DFT results

When Ag2 Al2 Se3 Te1 in No. 5 is calculated with r2SCAN+rVV10 and r2SCAN (remark: signs depend on the cell's orientation), the piezoelectric coefficient d34 is -8.1 pC/N and the piezoelectric coefficient d36 is -8.6 pC/N.